First-principles data

PBEsol ΔSCF on r²SCAN+rVV10 geometries run on hydroxylated (11̄02) surface of α-Al₂O₃ with OH coverages of 4.1 nm⁻² (terminal) and 4.1 nm⁻² (bridging), C atom (in C2H5S; bonded to 3 H and C) of reacted EtSH (split into C2H5S (on Al) and H (on O)), θ = 0.82 nm⁻² (remark: not checked against measurements; other products may be lower) finished: core-level C 1s binding-energy shift (relative to C bonded to 3 H and C in gaseous EtSH) = -1.15 eV